Simulation summary

LAK on r2SCAN geometries predicts that GaAlAs2 (P-4m2) at a substitutional Be doping level of 1.4×10²¹/cm³ (12.5% of Al positions) (atomically ordered alloy, neutral dopants on a regular lattice, r2SCAN cell of the dopant-free crystal, SOC off) (remark: the same calculation in HSE06 missed its lab check) has a computed carrier-induced bandgap shift at matched hole density (undoped host, uniform neutralising background) of 0.018 eV, a blue shift of the absorption edge of the undoped host at the same hole concentration in jellium of 0.340 eV, a m*_h,opt of the undoped host at matched carrier density with jellium compensation of 0.529 mₑ and an unscreened ħω_p (undoped host, same hole concentration in jellium) of 1.89 eV.

TASK on r2SCAN geometries predicts that MgZnO2 (Pmc21) with Ga replacing 12.5% of the Zn atoms, i.e. 2.6×10²¹ Ga atoms per cm³ (atomically ordered alloy, neutral dopants on a regular lattice, r2SCAN cell of the dopant-free crystal, SOC off) (remark: the same calculation in HSE06 missed its lab check) has a computed ΔE_g (undoped host, same electron density, jellium background) of -0.184 eV, an optical gap widening in a charged cell of the undoped host with as many extra electrons and a uniform positive background of 1.350 eV, an electron optical effective mass (undoped host, same electron concentration, jellium background) of 0.593 mₑ and an unscreened plasma energy E_p of the undoped host with an equal conduction-electron density on a uniform positive background of 2.48 eV.